## thermal ALD of Ni on Ni(111) from Ni(EtCp)2, then O2, then CH3OH, doses: 10 Pa for 2 s then 100 Pa for 10 s then 100 Pa for 10 s, with 5 s purges
a mean-field microkinetic model on r2SCAN+rVV10//rev-vdW-DF2 (worse than guessing on published processes) results
remark: this model missed its lab check; the model has no sink for the precursor's carbon, so any that stays limits growth; saturation is unsure, as dense layers rebuild the surface; self-limited growth
net Ni loading per cycle at T = 300 °C: 1.8 atoms/nm²
net Ni loading per cycle at T = 400 °C: 1.1 atoms/nm²